Calculated properties

Q: What does rev-vdW-DF2 give for the reaction Ru(Cp)* → Ru(cyclo[CCHCHCHCH])* + H* on Ru(0001) precovered with 3.9 CN per nm² (1.02 nm² cell) (remark: this method missed its lab check on clean surfaces' barriers)?
A: The activation barrier from the adsorbed reactant is 0.96 eV and the reverse activation barrier from the separately adsorbed products is 0.79 eV.

Q: What does rev-vdW-DF2 give for the reaction Al(N(CH3)2)(dmap)* → Al(dmap)* + N(CH3)2* on Al-terminated θ-CuAl2(001) (dmap: 1-dimethylamino-2-propoxide) (remark: this method missed its lab check; the saddle has no imaginary mode on a rigid slab)?
A: The activation barrier from the adsorbed reactant is 0.74 eV.